## tetragonal CuTiGe (I4/mmm)
GGA-PBEsol results
average DOS within approximately ±0.4 eV of the Fermi level: 0.430 states/eV per atom

## HfPd2In (P4/mmm), Ag substituting for In, under +1.6% of biaxial strain in the (001) plane (on the ordered crystal's own axes), 10% Ag
GGA-PBEsol results
average DOS within approximately ±0.4 eV of the Fermi level: 0.521 states/eV per atom